Compound	Space group	System	Functional	Remark	Relaxed interlayer distance between layers 1 and 2 from the top [Å]	Relaxed interlayer distance between layers 2 and 3 from the top [Å]	Relaxed interlayer distance between layers 3 and 4 from the top [Å]
ScAl3	Pm-3m	free-standing (110) slab, 1.3 nm thick,, 9 atomic layers, both faces Al-terminated, with 4.2 O atoms/nm² adsorbed in an ordered layer on the top face	DFT-r2SCAN	-	1.331	1.492	1.479
Al3Pd2	P-3m1	free-standing (0001) slab, 0.52 nm thick,, 5 atomic layers, both faces Al-terminated and cut 1.02 Å above the next Pd layer	DFT-r2SCAN	-	0.783	0.900	0.900
Ti	P63/mmc	free-standing 0.93 nm thick (0001) film, 4 atomic layers	DFT-r2SCAN	the relaxation wasn't fully converged; magnetic here, unlike the bulk, perhaps spuriously	2.186	2.475	2.186
Al3Pt2	P-3m1	free-standing (0001) slab, 2.08 nm thick,, 20 atomic layers, both faces Al-terminated and cut 0.97 Å above the next Pt layer	DFT-r2SCAN	-	0.827	0.804	0.992